{"formula": "GaN(10-10), with one F on each top Ga and one H on each top N", "case": "surface F atom (bonded to Mo of the adsorbate; 2.6 Å above the adsorbate-free surface's top heavy atom) beside reacted MoO2Cl2 (turned into Cl2FMoO2 (with F from the slab, on F and Ga)), coverage 1.01 per nm²", "xc": "r2SCAN ΔSCF on r2SCAN+rVV10 geometries", "remark": "its lab check passed, but had no case like this; other products may be lower", "F 1s core-level binding energy (CLBE, from the surface's pre-adsorption vacuum level, aligned to one measured peak) [eV]": 690.36}